compound & case & theory & remark & result \\
\hline
interstitial F in non-crystalline In-Ga oxide of metal ratio In:Ga = 1:1 & mean over 3 sites with 2 In around the defect's anion & HSE06 & a learned potential made the glass; not checked against measurements; a lower hop is often missed; one hop doesn't show how mobile it is & minimum F jump barrier, charge state -1 1.20 eV \\
an interstitial H2 molecule in amorphous In-Ga oxide (In:Ga = 1:2) & mean over sites beside voids & HSE06 & a learned potential made the glass; not checked against measurements & lowest single-jump migration energy E$_{m}$ of H$_{2}$ (charge 0) 0.91 eV \\
interstitial O in non-crystalline Ga-Zn oxide of metal ratio Ga:Zn = 1:1 & averaged over sites & r²SCAN & a learned potential made the glass; not checked against measurements; it may sooner change its charge at most sites; a lower hop is often missed & lowest single-hop barrier (charge 0, the O-O bond passes to another pair of O) 0.98 eV \\
interstitial oxygen in amorphous InGaZnO$_{4}$ quenched at 3 K/ps & averaged over sites & r²SCAN & a learned potential made the glass; not checked against measurements; it may sooner change its charge at some sites; a lower hop is often missed & lowest single-hop barrier (charge -2, the spare oxide ion moves on) 0.74 eV \\
missing oxygen atom in amorphous In-W oxide with an In-to-W atomic ratio of 14:1 & average of 10 O sites with 4 nearest-neighbor In & HSE06 & a learned potential made the glass; not checked against measurements & minimum single-hop barrier for vacancy migration, q = +2 0.58 eV \\
O-site vacancy in amorphous quaternary In–Ga–Sn–O, In:Ga:Sn = 4:1:1 & averaged over sites & DD-PBE0 & a learned potential made the glass; not checked against measurements; only 6 of 24 sites gave a value; in r2SCAN it would probably ionise first at most sites; a larger cell would probably lower r2SCAN's barrier at some sites & minimum single-hop barrier for vacancy migration, q = 0 1.73 eV \\
one H substituting for O in amorphous In-Al-Zn oxide (In:Al:Zn = 3:1:2) & averaged over sites & HISS & a learned potential made the glass; not checked against measurements; in r2SCAN it would probably ionise first at some sites & lowest elementary-step migration energy of metal-bound H to another metal, charge +1 1.43 eV; lowest single-hop barrier from metal-bound H to hydroxyl, charge state +1 1.21 eV \\
interstitial Cl in amorphous In-Ga-Zn-O with an In:Ga:Zn atomic ratio of 1:3:6 & averaged over sites & r²SCAN & a learned potential made the glass; not checked against measurements; a lower hop is often missed; one hop doesn't show how mobile it is & minimum Cl jump barrier, charge state -1 1.35 eV \\
an O vacancy holding one H in amorphous In-W-Zn oxide (In:W:Zn = 3:1:2) & mean over sites & HSE06 (relaxed in HSE06) & a learned potential made the glass; not checked against measurements & lowest single-hop barrier from metal-bound H to hydroxyl, charge state +1 1.08 eV; lowest elementary-step migration energy of metal-bound H to another metal, charge +1 1.28 eV \\
interstitial O in non-crystalline Ga-Zn oxide of metal ratio Ga:Zn = 2:1 & averaged over sites & r²SCAN & a learned potential made the glass; not checked against measurements; it may sooner change its charge at most sites; a lower hop is often missed & lowest single-hop barrier (charge 0, the O-O bond passes to another pair of O) 1.03 eV \\
H at an interstitial site of a-InGaSnZnO (In:Ga:Sn:Zn = 2:1:1:2) & average of 3 sites, each surrounded by 1 In + 1 Zn & HSE06 & a learned potential made the glass; not checked against measurements; in r2SCAN it would probably ionise first at some sites & lowest elementary-step migration energy of metal-bound H to another metal, charge -1 0.80 eV \\
F on O's site in amorphous Ga-Zn oxide (Ga:Zn = 1:2) & mean over sites & HISS & a learned potential made the glass; not checked against measurements; a lower hop is often missed; one hop doesn't show how mobile it is; the sites that gave a value needn't be typical & minimum F jump barrier, charge state +1 1.85 eV \\
Cl on O's site in amorphous In-Ga-Zn oxide (In:Ga:Zn = 5:1:3) & mean over sites & HSE06 & a learned potential made the glass; not checked against measurements; a lower hop is often missed; one hop doesn't show how mobile it is & minimum Cl jump barrier, charge state +1 1.26 eV \\
interstitial F in amorphous In-Ga-Zn-O with an In:Ga:Zn atomic ratio of 5:1:6 & averaged over sites & HISS & a learned potential made the glass; not checked against measurements; a lower hop is often missed; one hop doesn't show how mobile it is & minimum F jump barrier, charge state -1 0.99 eV \\